Simulation summary

r²SCAN-D4/SMD//B3LYP-D4 with 12 explicit outer waters run on NH2OH binding to [Cr(H2O)6]³⁺ in water (giving [Cr(NH2OH)(H2O)5]³⁺ + H2O), ligand, in any protonation state: hydroxylamine (remark: the same calculation in ωB97M-V/SMD missed its lab check; the method's mean absolute error on like measurements is 1.9 log units) finished: log₁₀ K_bind (25 °C) = 5.0
PBE0-D3(BJ)/SMD//B3LYP-D4 with 12 explicit outer waters run on the aqueous equilibrium [Co(H2O)6]³⁺ + C3H3N2⁻ ⇌ [Co(C3H3N2)(H2O)5]²⁺ + H2O, ligand, in any protonation state: imidazole (remark: the same calculation in ωB97M-V/SMD missed its lab check; the method's mean absolute error on like measurements is 2.2 log units; a ligand is largely a radical, so the oxidation state is only formal) finished: log₁₀ K_bind (25 °C) = 21.4